[DLPNO-CCSD(T)/CBS//B3LYP-D4 plus ωB97M-V/SMD solvation with no outer waters] the aqueous equilibrium [Cu(H2O)4]⁺ + CH4N2S ⇌ [Cu(CH4N2S)(H2O)3]⁺ + H2O, ligand, in any protonation state: thiourea (remark: the same calculation in ωB97M-V/SMD missed its lab check; the method's mean absolute error on like measurements is 9.5 log units): base-10 logarithm of the binding constant K at 25 °C = 8.2
[RPBE//r2SCAN+rVV10] β-Si3N4(0001) with a NH2 coverage of 6.0 nm⁻² and a NH coverage of 6.0 nm⁻², etch step (*N)2Si(OH)2 + HCOOH(g) → (*N)Si(OCHO)(OH)2 + *NH (HCOOH breaking the Si-N back bond; once the site has reacted with 1 H2O; the site also has a dative bond to *NH2), surface unit cell of 1.50 nm² (remark: r2SCAN+rVV10 missed its lab check on barriers): ΔE‡ relative to the adsorbed state = 3.34 eV, saddle-point energy relative to the separated reactants = 3.07 eV, energy barrier for the back reaction = 3.50 eV
[ωB97X-D3(BJ)] gaseous GeMe3(StBu)⁺, doublet, cation of: (tert-butanethiolato)trimethylgermane: centre-to-ligand Ge–C distance = 1.932 Å, Ge-S internuclear distance = 2.365 Å, narrowest C–Ge–C angle = 114 degrees, ∠(C–Ge–C)_max = 117 degrees, smallest C–Ge–S bond angle = 97 degrees, ∠(C–Ge–S)_max = 107 degrees
[DFT-r2SCAN] one added water molecule (whole or as two hydroxyls) in amorphous In-Zn oxide (In:Zn = 1:2), at a site beside a void where it rests at charge 0 as two hydroxyls, with O bonded to Zn at 2.02 Å, In at 2.15 Å, In at 2.26 Å, and O bonded to Zn at 2.01 Å, Zn at 2.04 Å, In at 2.16 Å, Fermi level at the conduction band minimum, against water vapour (remark: a learned potential made the glass; not checked against measurements, and a related check on crystals missed; without dispersion; one site in one model): formation energy in charge state 0 = -1.11 eV
[PBEsol + Boltzmann transport with a constant mean free path] hexagonal BaSn5 in #191, at the r2SCAN equilibrium geometry (remark: the same calculation in r2SCAN missed its lab check; so anisotropic that a polycrystal's value can lie far from the mean): ordinary RH at 295 K (H ∥ a, low-field limit, negative if electron-like) = 1.13 ×10⁻¹⁰ m³/C, initial slope dρ_H/dB of the ordinary Hall resistivity at 295 K for B ∥ c (negative if electron-like) = 0.032 ×10⁻¹⁰ m³/C, ordinary ⟨RH⟩ (295 K, B → 0, orientation average) = 0.761 ×10⁻¹⁰ m³/C
[DFT-r2SCAN] Hf0.5Zr0.5O2:Bi (12.5 cat%) in the monoclinic P21/c phase with compensating V_O on 3.12% of sites, fully relaxed, single Hf14Zr14Bi4O62 SQS (remark: not checked against measurements): average ion-clamped dielectric constant ε∞ = 4.83
[DFT-r2SCAN] cubic Al3Sc in #221, (110) cleavage, L12 structure, cut between atomic planes 1.44 Å apart, with Al and Sc outermost on one side and Al on the other: rigid-body separation energy E_sep at a crack opening of 0.15 Å = 0.075 J/m^2, rigid-body separation energy E_sep at a crack opening of 0.3 Å = 0.266 J/m^2, rigid-body separation energy E_sep at a crack opening of 0.45 Å = 0.526 J/m^2, rigid-body separation energy E_sep at a crack opening of 0.6 Å = 0.833 J/m^2, rigid-body separation energy E_sep at a crack opening of 0.8 Å = 1.228 J/m^2, rigid-body separation energy E_sep at a crack opening of 1.05 Å = 1.672 J/m^2
[DFT-r2SCAN] asymmetric coincidence-site-lattice GB in bcc W, Σ = 75, 52.2°, (3 -4 0)/(2 -11 10), with O interstitial, site ranked 2 of 117 by stability with a machine-learned interatomic potential (1 = most stable), 0.66 solute atoms/nm²: minimum O–W separation = 2.06 Å, Bader partial charge on the O solute = -1.28 e, Voronoi atomic volume at the oxygen solute = 12.8 Å^3
[harmonic transition-state theory on rev-vdW-DF2] adsorbed NH + adsorbed O → adsorbed OH + adsorbed N over Rh(111) (remark: this method missed its lab check on barriers): log₁₀(k1/s⁻¹), forward step, per site with θ = 1 for each adsorbed reactant, T = 200 °C = -2.0, log₁₀(k1/s⁻¹), forward step, per site with θ = 1 for each adsorbed reactant, T = 300 °C = 0.7, log₁₀(k1/s⁻¹), forward step, per site with θ = 1 for each adsorbed reactant, T = 400 °C = 2.6, log10 of the site-normalized backward rate constant in s⁻¹ at unit coverages, 300 °C = 3.3
[B2GP-PLYP-D3(BJ)//ωB97X-D3(BJ)] appearance of As⁺ from gas-phase AsBr under electron impact (co-products: Br + 2 e⁻) (remark: not checked against measurements; an atom's spin-orbit lowering may be too small): thermochemical threshold Eth(0 K) = 12.27 eV
[DFT-PBEsol] perovskite compound SrGeO3, unstressed I4/mcm structure, pseudo-cubic axes ordered a ≤ b ≤ c (remark: the same calculation in r2SCAN+rVV10 missed its lab check; its symmetry isn't settled): frequency of the soft mode polarized along a = 173 cm-1, soft-mode frequency along the b axis = 173 cm-1, polar soft-mode frequency ωSM along c = 250 cm-1
[r2SCAN+rVV10] Ir ad-cluster of 5 atoms on Mo(110), adsorption only, no surface reaction (remark: this method missed its lab check): energy of the heaped or upright form less the flat-lying form = 2.80 eV
[PBE0-D3(BJ)//ωB97X-D3(BJ)] gas-phase dissociative ionization e⁻ + Si(iBu)F3 → Si(iBu)F2⁺ + F + 2 e⁻ (remark: not checked against measurements): thermochemical threshold Eth(0 K) = 13.82 eV
[harmonic transition-state theory on RPBE//rev-vdW-DF2] the reaction AlH2* + NiCl2* → AlH2Cl* + NiCl* on Al/Ni-terminated NiAl(110) (remark: the saddle is only one stage's, and another may be higher; DFT didn't follow the whole path): log₁₀(k1/s⁻¹), forward step, per site with θ = 1 for each adsorbed reactant, T = 200 °C = 10.3, log₁₀(k1/s⁻¹), forward step, per site with θ = 1 for each adsorbed reactant, T = 300 °C = 10.7, log₁₀(k1/s⁻¹), forward step, per site with θ = 1 for each adsorbed reactant, T = 400 °C = 10.9, log10 of the site-normalized backward rate constant in s⁻¹ at unit coverages, 300 °C = 7.4
[RPBE//rev-vdW-DF2] reaction IrO(EtCp)* → IrO* + (EtCp)* on Ir(211) (remark: no saddle, as the path falls straight to the products): E_max(proposed path) − E(adsorbed reactant) = 0.24 eV
[r2SCAN on r2SCAN+rVV10 geometries] structurally distorted (100)-oriented cubic TaN with a bare surface, surface Ta atom (bonded to 3 N, and to 2 O of the adsorbate; 0.2 Å above the adsorbate-free surface's top heavy atom) beside reacted O3 (split into 3 × O (on Ta)), at a coverage of 0.65/nm² (remark: the thin slab distorts; the surface is metastable, as it has a lower form; other products may be lower): ground-state q_Bader(Ta) = 2.40 e, q_Bader(Ta) with the core hole (hole charge included) = 1.97 e